monoclinic Ca2ReNi2 in C2/m, No. 12 by PET-OMat-S (machine-learned potential) → volume 19 Å³/atom
La3Hg2 in I4/mmm by AM05 → volume 29 Å³/atom